Computed values

Compound & Space group & System & Method & Remark & Result \\
\hline
monoclinic Ge$_4$STe$_3$ & Cm & - & HISS+SOC & - & theoretical maximum bandgap in the neighbourhood of the Fermi energy 0.428 eV; theoretical energy of the lowest unoccupied state relative to the highest occupied state 0.428 eV \\
rhombohedral Sb$_2$Se$_2$Te & R$\bar{3}$m & platinum substituting for antimony, 1/26 substitution & rVV10 & doubtful & total spin moment per cell 0.497 Bohr magnetons; largest single-site spin moment (m$_{max}$) 0.115 Bohr magnetons \\
HfTiS2Se2 & C2/m & N substituting for S, 1 in 12 & SG4 & doubtful: it includes the strain energy of another functional's geometry & substitution energy E$_{sub}$ 0.8 eV \\
monoclinic PtNiZn$_3$(010) slab & C2/c & 13.6-Å-thick slab & GGA-PBEsol & - & theoretical electronic band gap 0.0 eV \\
monoclinic Mg$_3$HfZr$_2$N$_6$ & C2/m & - & GGA-PBEsol & - & theoretical electronic band gap 1.0 eV \\
monoclinic SnGeTe$_2$ & C2 & antimony substituting for tin (site 2 of 3), 1/9 substitution & r²SCAN & - & lattice parameter a 7.552 Å; cell length b 13.73 Å; unit-cell parameter c 7.592 Å; ⟨d$_{NN}$⟩ (dopant site, 6-fold coordination) 3.181 Å; ΔV$_{atom}$/V$_{atom}$ -0.519 % \\
hexagonal TaWCN & P$\bar{6}$m2 & neutral missing tungsten atom (next to 6 C), periodic cell with 32 atoms & HSEsol & - & DOS within ~0.4 eV of E$_F$ 0.165 states/eV per atom \\
alpha-TeVO$_4$(001) slab & - & 12.1-Å-thick slab & HSE & - & ionization potential 6.6 eV \\
monoclinic Ni$_8$Cu$_3$(100) slab & C2/m & 3.8-Å-thick slab & HSE & - & DOS within ~0.2 eV of E$_F$ 0.255 states/eV per atom; spin polarization near E$_F$ -18.68 %; largest single-site spin moment (m$_{max}$) 1.026 Bohr magnetons \\
orthorhombic Ca$_2$VN$_3$ & Cmc2$_1$ & tantalum substituting for vanadium, 1/6 substitution & LDA & doubtful: it includes the strain energy of another functional's geometry & substitution energy E$_{sub}$ -0.5 eV \\
hexagonal Ca$_2$RhAl$_3$(10$\bar{1}$0) slab & P6$_3$/mmc & 9.6-Å-thick slab & r²SCAN & - & surface formation energy 1.0 J m-2 \\
A15 V$_3$Sn & - & - & TM & - & DOS within ~0.4 eV of E$_F$ 1.335 states/eV per atom \\
monoclinic Ag$_2$CuAl & C2/m & - & HSE & - & DOS within ~0.4 eV of E$_F$ 0.256 states/eV per atom \\
orthorhombic TaWS$_4$ & Pmmn & niobium substituting for tantalum, 1/4 substitution & TM & - & DOS within ~0.4 eV of E$_F$ 0.439 states/eV per atom \\
tetragonal BaCu$_2$GaS$_4$(100) slab & I$\bar{4}$2m & 15.8-Å-thick slab & r2SCAN+D3(BJ)-ATM+SOC & doubtful: it includes the strain energy of another functional's geometry & surface formation energy 0.5 J m-2 \\
V6MoMn & Cmmm & - & r²SCAN & - & volume per atom 13 Å^3/atom \\
trigonal Au$_3$Ag$_7$Zn & P3 & copper substituting for gold, 1/9 substitution & LDA & doubtful & DOS within ~0.4 eV of E$_F$ 0.247 states/eV per atom \\
atokite (Pd$_3$Sn) & - & molybdenum substituting for palladium, 1/24 substitution & GGA-PBEsol & doubtful & substitution energy E$_{sub}$ 2.1 eV \\
Pt5Se8Te2 & P-3m1 & neutral Se-on-Pt antisite (site 1 of 3), 45-atom cell & rVV10 & - & DOS within ~0.4 eV of E$_F$ 0.329 states/eV per atom \\
tetragonal SrIr$_2$Si$_2$(100) slab & I4/mmm & 4.1-Å-thick slab & GGA-PBEsol & - & vacuum work function 4.1 eV \\
monoclinic CdZn$_7$SeTe$_7$ & Pm & neutral interstitial hydrogen atom, 32-atom supercell, referenced to the pure elements & SevenNet-l3i5 (machine-learned potential) & - & defect formation enthalpy ΔH$_f$ 0.9 eV \\
trigonal Hf$_2$Ni$_4$ZnAl(11$\bar{2}$0) slab & P$\bar{3}$m1 & 10.1-Å-thick slab & r²SCAN & - & surface formation energy 2.2 J m-2 \\
orthorhombic CsGaH$_4$ & Pnma & - & HSE & - & theoretical maximum bandgap in the neighbourhood of the Fermi energy 6.162 eV; theoretical energy of the lowest unoccupied state relative to the highest occupied state 6.162 eV \\
monoclinic Ru$_2$NiAgAl$_6$ & C2 & silicon substituting for aluminum (site 4 of 6), 1/18 substitution & vdW-DF & doubtful: it includes the strain energy of another functional's geometry & substitution energy E$_{sub}$ 1.4 eV \\
A15 Cr$_3$Ge & - & zinc substituting for chromium, 1/24 substitution & PET-OMat-S (machine-learned potential) & - & substitution energy E$_{sub}$ 1.6 eV \\
hexagonal Y$_3$PdIn$_2$Al$_3$(10$\bar{1}$0) slab & P$\bar{6}$2m & 18.5-Å-thick slab & vdW-DF3-opt2 & - & vacuum work function 3.7 eV \\
tetragonal Ta$_2$Nb(100) slab & I4/mmm & 8.2-Å-thick slab & GGA-PBEsol & - & surface formation energy 2.7 J m-2 \\
VMo2 & I4/mmm & - & HSE & - & DOS within ~0.4 eV of E$_F$ 0.433 states/eV per atom \\
hexagonal Ca$_5$ZnPb$_3$(11$\bar{2}$0) slab & P6$_3$/mcm & 9.4-Å-thick slab & HSE & - & vacuum work function 3.4 eV \\
tetragonal WMo$_9$(110) slab & P4/mmm & 4.4-Å-thick slab & r2SCAN+SOC & doubtful & DOS within ~0.2 eV of E$_F$ 0.840 states/eV per atom \\
orthorhombic LiCNS(010) slab & Pnma & 9.1-Å-thick slab & PBEsol+D3(BJ) & doubtful: it includes the strain energy of another functional's geometry & surface formation energy 0.4 J m-2 \\
rhombohedral Sc$_4$CoPd$_2$Zn & R$\bar{3}$m & neutral missing palladium atom, 32-atom supercell, referenced to the pure elements & BEEF-vdW & doubtful: it includes the strain energy of another functional's geometry & defect formation enthalpy ΔH$_f$ 2.1 eV \\